We ran DFT-PBEsol on EuTaS4 (C2/c) and found that its spin polarisation near the Fermi level is 83.44 % and its maximum spin magnetic moment on a single atom is 6.275 μ_B.

When NdCuSn3 (I4mm) is calculated with WC (remark: not the ground state), the net magnetic moment μ is 0.75 Bohr magnetons per atom.

We ran vdW-DF2 on C10H10Br2CdN6O2 (P-1) and found that its theoretical band gap is 1.95 eV.

When C6H8N8S8 (C2/m) (pressure: 3 GPa) is calculated with DFT (LDA), the density of states within about 0.4 eV of the Fermi energy is 0.120 states/eV per atom.

We ran r2SCAN+SOC on NbS2 (R-3m) (remark: doubtful: it includes the strain energy of another functional's geometry) and found that its ΔE_f is -1.19 eV per atom. Measurements on NbS2 (phase not stated) find a formation enthalpy of -356 kJ/mol (298.15 K).

When BiCrF6 (R-3) is calculated with TASK, the maximum spin magnetic moment on a single atom is 3.020 μ_B.

We ran vdW-DF on delafossite LaCuO2 (-3% biaxial strain parallel to (11-20)) and found that its E(ε) − E(0) is 19.17 meV per atom and its average in-plane stress (tensile positive) is -5.452 GPa.

We ran DFT-PBEsol on CsRb2Au3Sb2 (R-3m) and found that its directionally averaged hole effective mass (harmonic mean) is 0.413 m0, its G_VRH is 9.39 GPa, its Young's modulus E in the Hill approximation is 24.33 GPa, its elastic stiffness coefficient c11 is 29.76 GPa and its elastic stiffness coefficient c12 is 11.18 GPa.

We ran DFT-PBEsol on Be4Mg2SeTe5 (Cm) (remark: doubtful) and found that its directionally averaged hole effective mass (harmonic mean) is 0.380 m0.

When ScPt2Cd (P4/mmm) is calculated with PET-MAD-S 1.6 (machine-learned potential), the bulk modulus is 139 GPa.

When MnCoPd2Ni8 (P-1) (+2.4% biaxial strain parallel to (001)) is calculated with DFT-r2SCAN (remark: doubtful: the run may have ended in a false, metastable or unconverged electronic or spin state), the net magnetic moment μ is 1.04 Bohr magnetons per atom.

We ran DFT-r2SCAN on SiTe2 (Pa-3) (+0.8% uniaxial deformation along [111]) and found that its lattice constant a is 6.803 Å, its calculated density is 5.976 g/cc, its mean nearest-neighbour (NN) spacing is 2.788 Å, its shortest Te–neighbor distance in the first coordination shell is 2.783 Å, its longest Te bond length in the first coordination shell is 3.382 Å and its strain averaged over the two transverse directions is -0.223 %. As measured, unstrained SiTe2 (CdI2 type, P-3m1) has a density of 4.39 g/cm³ (pycnometry).